First-principles data

tetragonal FeNi in #123 (at the lattice parameters of FePd) was studied in DFT-PBEsol, where its magnetization M equals 1.7 μB per atom. In the lab, unstrained Fe0.5Ni0.5 (alloy, Fm-3m) shows a saturation moment per atom of 1.56 μB (single crystal, 300 K, disordered, volume magnetization).
orthorhombic CaNi₂O₆Sn in #38 was studied in DFT-r2SCAN, where its maximum atom-resolved spin moment equals 0.990 μB.
Within DFT-PBEsol, Pb2Zr2Se3Te3 in Amm2 is found to have a ΔHf of -0.7 eV atom⁻¹.
Within PET-OMat-S (machine-learned potential), orthorhombic Cd₃HgSTe₃ in #25 is found to have a lowest zone-center optical phonon frequency (negative if imaginary) of 20.51 cm-1.
Within DFT-PBE, TiVO4 in Pc (+0.5% uniaxial strain along [001]) is found to have a lattice constant a of 5.499 angstrom, a length of lattice vector b of 4.596 angstrom, a c of 5.483 angstrom, a crystal density of 4.313 g/cm3, an average nearest-neighbor distance of 1.850 angstrom and a shortest V–neighbor distance in the first coordination shell of 1.841 angstrom.
orthorhombic CGeSiSn in #25 was studied in DFT-PBE, where its V/N equals 19 Å³/atom.
orthorhombic B₂Ga₂N₃P in #25 (2 GPa) was studied in PBE+D3(BJ), where its lattice constant a equals 2.647 angstrom, its length of lattice vector b equals 2.866 angstrom, its c equals 11.33 angstrom, its crystal density equals 4.522 g/cm3, its average nearest-neighbor distance equals 1.742 angstrom and its shortest Ga–neighbor distance in the first coordination shell equals 1.849 angstrom.
tetragonal Co₂IN in #115 was studied in DFT-PBEsol, where its elastic stiffness c13 equals 79.80 GPa, its elastic stiffness c33 equals 136.4 GPa, its elastic stiffness c44 equals 4.87 GPa, its polycrystalline Poisson's ratio ν (Hill average) equals 0.444, its longitudinal wave velocity of the polycrystalline aggregate equals 4.154 km s⁻¹ and its transverse sound velocity vt of the polycrystalline aggregate equals 1.323 km s⁻¹.